DFT results

HgAu2F8 in P4/mcc was studied in r²SCAN, where its formation energy from the elements equals -1.34 eV per atom.
tetragonal LiInO$_{2}$ in I4$_{1}$/amd, no. 141 was studied in r²SCAN, where its formation energy from the elements equals -1.95 eV per atom.